Calculated properties

We ran HSE06 on substitutional Au on the Sn site (Au_Sn) in rutile SnO2 (charge 0, spin 1/2, about C2h symmetry, nucleus: O with 2 Sn at 2.01 to 2.02 Å and 1 Au at 2.20 Å, 2.2 Å from the atom with the most spin, mean of 2 alike) and found that its ¹⁷O A-tensor eigenvalue of smallest magnitude is -67.7 MHz, its ¹⁷O HFC principal value Aii (second largest in magnitude) is -68.6 MHz, its largest-magnitude principal value of the ¹⁷O hyperfine tensor is -174 MHz and its core correction A1c to the ¹⁷O Fermi-contact hyperfine coupling is 29.2 MHz.
When Zr on Si's site next to Zr on Si's site in alpha-quartz SiO2 (P3221) (charge -1, spin 1/2, about C1 symmetry, nucleus: O with 2 Si at 1.61 to 1.62 Å, 3.58 Å from the atom with the most spin) is calculated with HSE06 (remark: a lower, rearranged state exists), the ¹⁷O A-tensor eigenvalue of smallest magnitude is -11.2 MHz, the ¹⁷O HFC principal value Aii (second largest in magnitude) is -11.3 MHz, the largest-magnitude principal value of the ¹⁷O hyperfine tensor is -14.0 MHz and the core correction A1c to the ¹⁷O Fermi-contact hyperfine coupling is 0.34 MHz.
When substitutional Tc on the Zr site (Tc_Zr) in monoclinic ZrO2 (P2_1/c, #14) (charge 0, spin 3/2, about C1 symmetry, nucleus: O with 1 Tc at 1.94 Å and 2 Zr at 2.07 to 2.18 Å, 1.94 Å from the atom with the most spin) is calculated with HSE06, the ¹⁷O A-tensor eigenvalue of smallest magnitude is -4.41 MHz, the ¹⁷O HFC principal value Aii (second largest in magnitude) is 5.60 MHz, the largest-magnitude principal value of the ¹⁷O hyperfine tensor is -5.88 MHz and the core correction A1c to the ¹⁷O Fermi-contact hyperfine coupling is 3.82 MHz.
We ran HSE06 on substitutional Cr on the Zn site (Cr_Zn) in wurtzite ZnO (P6_3mc, #186) (charge +1, spin 3/2, about Cs symmetry, nucleus: O with 1 Cr at 1.91 Å and 3 Zn at 1.99 to 2.04 Å, 1.91 Å from the atom with the most spin, mean of 2 alike) and found that its ¹⁷O A-tensor eigenvalue of smallest magnitude is -4.10 MHz, its ¹⁷O HFC principal value Aii (second largest in magnitude) is -8.61 MHz, its largest-magnitude principal value of the ¹⁷O hyperfine tensor is -13.9 MHz and its core correction A1c to the ¹⁷O Fermi-contact hyperfine coupling is 1.35 MHz.
We ran HSE06 on the In–Cu complex (In_Hf–Cu_i) in monoclinic HfO2 (charge +1, spin 1/2, about C1 symmetry, nucleus: O with 1 Cu at 1.91 Å, 2 Hf at 2.09 to 2.18 Å and 1 In at 2.24 Å, 1.91 Å from the atom with the most spin) and found that its ¹⁷O A-tensor eigenvalue of smallest magnitude is -26.9 MHz, its ¹⁷O HFC principal value Aii (second largest in magnitude) is -27.4 MHz, its largest-magnitude principal value of the ¹⁷O hyperfine tensor is -72.7 MHz and its core correction A1c to the ¹⁷O Fermi-contact hyperfine coupling is 11.9 MHz.
When substitutional Ca on the Y site (Ca_Y) in cubic Y2O3 (charge 0, spin 1/2, on the Y site with 6 O at a mean 2.28 Å, about C1 symmetry, nucleus: O with 3 Y at 2.30 to 2.53 Å and 1 Ca at 2.52 Å, with the most spin) is calculated with HSE06 (remark: a lower, rearranged state exists), the ¹⁷O A-tensor eigenvalue of smallest magnitude is 79.2 MHz, the ¹⁷O HFC principal value Aii (second largest in magnitude) is 80.4 MHz, the largest-magnitude principal value of the ¹⁷O hyperfine tensor is -268 MHz and the core correction A1c to the ¹⁷O Fermi-contact hyperfine coupling is 98.7 MHz.
When substitutional Sc on the Hf site (Sc_Hf) in zircon-type HfSiO4 (charge 0, spin 1/2, about C1 symmetry, nucleus: O with 1 Si at 1.67 Å, 1 Hf at 2.16 Å and 1 Sc at 2.71 Å, with the most spin) is calculated with HSE06 (remark: a lower, rearranged state exists), the ¹⁷O A-tensor eigenvalue of smallest magnitude is 55.2 MHz, the ¹⁷O HFC principal value Aii (second largest in magnitude) is 56.1 MHz, the largest-magnitude principal value of the ¹⁷O hyperfine tensor is -260 MHz and the core correction A1c to the ¹⁷O Fermi-contact hyperfine coupling is 88.5 MHz.
When Ca on Al's site next to F on O's site in α-Al2O3 (R-3c) (charge -1, spin 1/2, about C1 symmetry, nucleus: O with 4 Al at 1.82 to 2.04 Å, 2.03 Å from the atom with the most spin) is calculated with HSE06 (remark: this charge is never the stable one), the ¹⁷O A-tensor eigenvalue of smallest magnitude is -141 MHz, the ¹⁷O HFC principal value Aii (second largest in magnitude) is -141 MHz, the largest-magnitude principal value of the ¹⁷O hyperfine tensor is -172 MHz and the core correction A1c to the ¹⁷O Fermi-contact hyperfine coupling is 5.78 MHz.
We ran HSE06 on the Al–Ge complex (Al_La–Ge_La) in hexagonal La2O3 (P-3m1, #164) (charge 0, spin 1/2, about C1 symmetry, nucleus: O with 1 Ge at 1.80 Å and 3 La at 2.55 to 2.71 Å, 1.8 Å from the atom with the most spin, mean of 2 alike) (remark: this charge is never the stable one) and found that its ¹⁷O A-tensor eigenvalue of smallest magnitude is -24.5 MHz, its ¹⁷O HFC principal value Aii (second largest in magnitude) is -24.6 MHz, its largest-magnitude principal value of the ¹⁷O hyperfine tensor is -76.1 MHz and its core correction A1c to the ¹⁷O Fermi-contact hyperfine coupling is 13.7 MHz.
We ran HSE06 on Tc on Ti's site in tetragonal SrTiO3 (I4/mcm) (charge -1, spin 1, about C2h symmetry, nucleus: O with 2 Ti at 1.91 to 2.00 Å and 2 Sr at 2.65 to 2.71 Å, 4.42 Å from the atom with the most spin, mean of 4 alike) (remark: some of the distortion may be the host's own) and found that its ¹⁷O A-tensor eigenvalue of smallest magnitude is -0.21 MHz, its ¹⁷O HFC principal value Aii (second largest in magnitude) is -0.23 MHz, its largest-magnitude principal value of the ¹⁷O hyperfine tensor is -1.27 MHz and its core correction A1c to the ¹⁷O Fermi-contact hyperfine coupling is 0.32 MHz.
We ran HSE06 on the Si–O complex (Si_C–O_i) in 4H-SiC (4H polytype, charge +1, spin 1/2, on the quasi-cubic site of C, about C1 symmetry, nucleus: O with 3 Si at 1.63 to 1.96 Å, part of the defect, 1.63 Å from the atom with the most spin) (remark: this charge is never the stable one) and found that its ¹⁷O A-tensor eigenvalue of smallest magnitude is -62.1 MHz, its ¹⁷O HFC principal value Aii (second largest in magnitude) is -62.7 MHz, its largest-magnitude principal value of the ¹⁷O hyperfine tensor is -98.8 MHz and its core correction A1c to the ¹⁷O Fermi-contact hyperfine coupling is 8.86 MHz.
When O on N's site next to O on N's site in wurtzite AlN (P63mc) (charge -1, spin 1/2, about C1 symmetry, nucleus: O with 3 Al at 1.79 to 1.85 Å, part of the defect, 3.8 Å from the atom with the most spin) is calculated with HSE06 (remark: this charge is never the stable one; rough, as it's sensitive to the k-mesh), the ¹⁷O A-tensor eigenvalue of smallest magnitude is -5.96 MHz, the ¹⁷O HFC principal value Aii (second largest in magnitude) is -6.01 MHz, the largest-magnitude principal value of the ¹⁷O hyperfine tensor is -6.39 MHz and the core correction A1c to the ¹⁷O Fermi-contact hyperfine coupling is -0.13 MHz.
We ran HSE06 on F on O's site next to a vacancy of O in rutile GeO2 (P42/mnm) (charge 0, spin 1/2, about C2v symmetry, nucleus: O with 3 Ge at 1.87 to 1.98 Å, 1.98 Å from the atom with the most spin, mean of 2 alike) and found that its ¹⁷O A-tensor eigenvalue of smallest magnitude is -14.8 MHz, its ¹⁷O HFC principal value Aii (second largest in magnitude) is -14.8 MHz, its largest-magnitude principal value of the ¹⁷O hyperfine tensor is -20.5 MHz and its core correction A1c to the ¹⁷O Fermi-contact hyperfine coupling is 1.00 MHz.
We ran HSE06 on the Sr–vacancy complex (Sr_Hf–V_O) in HfZrO4 (Pc, #7) (polar orthorhombic phase, Hf and Zr in alternate (001) planes, charge -1, spin 1/2, on the O site with 2 Hf and 1 Zr at a mean 2.11 Å, about C1 symmetry, nucleus: O with 2 Hf at 2.09 to 2.33 Å and 2 Zr at 2.16 to 2.24 Å, 2.24 Å from the atom with the most spin) and found that its ¹⁷O A-tensor eigenvalue of smallest magnitude is -10.2 MHz, its ¹⁷O HFC principal value Aii (second largest in magnitude) is -10.4 MHz, its largest-magnitude principal value of the ¹⁷O hyperfine tensor is -25.0 MHz and its core correction A1c to the ¹⁷O Fermi-contact hyperfine coupling is 3.06 MHz.
We ran HSE06 on the Mg–Zn complex (Mg_Ga–Zn_Ga) in β-Ga2O3 (C2/m, #12) (charge 0, spin 1, on the Ga site with 4 O at a mean 1.84 Å and the Ga site with 6 O at a mean 2.00 Å, about C1 symmetry, nucleus: O with 3 Ga at 1.87 to 2.00 Å, 3.97 Å from the atom with the most spin) (remark: the ground state is unsure) and found that its ¹⁷O A-tensor eigenvalue of smallest magnitude is -5.87 MHz, its ¹⁷O HFC principal value Aii (second largest in magnitude) is -5.99 MHz, its largest-magnitude principal value of the ¹⁷O hyperfine tensor is -58.7 MHz and its core correction A1c to the ¹⁷O Fermi-contact hyperfine coupling is 15.0 MHz.
We ran HSE06 on the H–H complex (H_i–H_i) in zircon-type ZrSiO4 (charge -1, spin 1/2, about C1 symmetry, nucleus: O with 1 Si at 1.61 Å and 2 Zr at 2.22 to 2.23 Å, 2.23 Å from the atom with the most spin) (remark: this charge is never the stable one) and found that its ¹⁷O A-tensor eigenvalue of smallest magnitude is 3.54 MHz, its ¹⁷O HFC principal value Aii (second largest in magnitude) is 5.69 MHz, its largest-magnitude principal value of the ¹⁷O hyperfine tensor is 6.58 MHz and its core correction A1c to the ¹⁷O Fermi-contact hyperfine coupling is -0.49 MHz.
When the Sc–Ti complex (Sc_Mg–Ti_Mg) in MgO (Fm-3m, #225) (charge 0, spin 3/2, about C2v symmetry, nucleus: O with 6 Mg at 2.08 to 2.11 Å, 4.7 Å from the atom with the most spin, mean of 2 alike) is calculated with HSE06, the ¹⁷O A-tensor eigenvalue of smallest magnitude is -0.41 MHz, the ¹⁷O HFC principal value Aii (second largest in magnitude) is -0.42 MHz, the largest-magnitude principal value of the ¹⁷O hyperfine tensor is -0.79 MHz and the core correction A1c to the ¹⁷O Fermi-contact hyperfine coupling is 0.02 MHz.